Simulation summary

crystal	symmetry	case	method	result
anti-bixbyite magnesium phosphide	-	lithium at the magnesium position (Li_Mg)	r²SCAN, against HSE06's band edges	defect's acceptor level, above the valence-band top 0.42 eV; defect's deepest level, from the nearer band edge 0.42 eV
LaNiSn2	Cmcm	(131) surface	RPBE	adsorption energy of C by RPBE 3.44 eV